Computed values

With DFT (r2SCAN), we obtain for Sn₄Au₃Ba₂Sb (P4̄m2, #115) an electrons per atom (filled shells, Sn 5p) of 3.0, a band centre from the Fermi level (filled shells, Sn 5p) of -2.98 eV, an electrons per atom (filled shells, Sb 5s) of 1.7, a band centre from the Fermi level (filled shells, Sb 5s) of -9.72 eV, an electrons per atom (filled shells, Sb 5p) of 3.5 and a band centre from the Fermi level (filled shells, Sb 5p) of -3.72 eV.
With DFT (r2SCAN), we obtain for In₄AuZr₅ (P4/mmm, #123) an electrons per atom (filled shells, Zr 4d) of 3.1, a band centre from the Fermi level (filled shells, Zr 4d) of -1.69 eV, an electrons per atom (filled shells, Au 5d) of 9.5, a band centre from the Fermi level (filled shells, Au 5d) of -5.22 eV, an electrons per atom (filled shells, In 5s) of 1.1 and a band centre from the Fermi level (filled shells, In 5s) of -6.18 eV.
With r²SCAN+rVV10, we obtain for K₆Po₂Se (Immm, #71) an energy of formation of -1.13 eV per atom.
With DFT (r2SCAN), we obtain for Gd3InS6 (Pnnm) an energy of formation of -1.97 eV per atom.
With hybrid DFT (HSE06), we obtain for Sr2La2MgTi3O12 (P21/c) a calculated band gap of 3.29 eV.
Calculations on CoZnPbF₆ (P3̄1c, #163) with r²SCAN+U yield a mean Bader basin volume (Pb) of 22.3 Å³, a mean Bader basin volume (Zn) of 8.6 Å³, a mean Bader basin volume (Co) of 9.2 Å³ and a mean Bader basin volume (F) of 15.0 Å³.
Calculations on NaCs₂BAs₂ (C2/m, #12) with r²SCAN+rVV10 yield an energy above hull of 17 meV/atom, a cohesive energy of 3.03 eV/atom and a density of 3.72 g/cm³.
With DFT (r2SCAN), we obtain for Ga₅Co₆ (C2/m, #12) a states at the Fermi level per eV per atom of its element (Co 3d) of 0.38, a states at the Fermi level per eV per atom of its element (Ga 4s) of 0.028 and a states at the Fermi level per eV per atom of its element (Ga 4p) of 0.16.